a free-standing (110) slab of tetragonal (P42/nmc) HfO2 with 8 cation layers (indexed on a 3.6 × 3.6 × 5.2 Å cell, with 2 H2O taken up on each face per 26 Å² cell) was studied in one-shot HSE06 on r2SCAN+rVV10 orbitals and geometries (remark: this method missed its lab check; it may have no barrier to the lower form; sensitive to the arrangement of H; only metastable; the k-mesh can miss a band edge), where its mean bulk-based ionization potential (IP) of the top and bottom surfaces equals 6.67 eV.
a freestanding (110)-oriented rutile TiO2 (P42/mnm) film 2 cation layers thick (bare) was studied in r2SCAN+rVV10 (remark: the same calculation in HSE06 missed its lab check; the k-mesh can miss a band edge), where its mean bulk-based ionization potential (IP) of the top and bottom surfaces equals 7.13 eV.